Calculated properties

delta-AuSn (space group P63/mmc), -1.5% biaxial strain in the (11-20) plane / PET-MAD-S 1.6 (machine-learned potential) / strain-induced change in total energy: 3.112 meV per atom / mean in-plane stress σ$_{∥}$ (positive = tensile): -1.478 GPa
Zn$_{7}$S$_{4}$Se$_{3}$ (space group #160), -1.2% biaxial strain in the (0001) plane / MACE-MPA-0 (machine-learned potential) / strain-induced change in total energy: 2.655 meV per atom / mean in-plane stress σ$_{∥}$ (positive = tensile): -1.665 GPa
ZnTe (zinc telluride), +2.25% biaxial strain in the (001) plane / SCAN / strain-induced change in total energy: 5.673 meV per atom / mean in-plane stress σ$_{∥}$ (positive = tensile): 1.467 GPa
BiGaO$_{3}$ (bismuth gallium oxide) (space group #161), -0.75% biaxial strain in the (0001) plane / PET-OMAD-S (machine-learned potential) / strain-induced change in total energy: 1.475 meV per atom / mean in-plane stress σ$_{∥}$ (positive = tensile): -2.595 GPa